DFT results

amorphous InGaZnO4 with a low mass density of 4.75 g cm⁻³, In atom (with a share of the trapped electrons; neighbours O at 2.03, 2.11 and 2.18 Å; nearest metal In at 2.72 Å; 3.72 Å from the defect) at interstitial H (charge -1; as a hydroxyl; nearest metals Zn at 2.6 Å, Zn at 2.6 Å, In at 2.7 Å, Ga at 2.8 Å and Ga at 3.1 Å) by DFT-r2SCAN (remark: such values missed their lab check, which had only other elements; a learned potential made the glass; metals trap two of the electrons, and in HSE06 such forms are almost never as stable as charge +1) -> nuclear quadrupole interaction constant C_Q(¹¹⁵In) -330 MHz, EFG asymmetry parameter η 0.21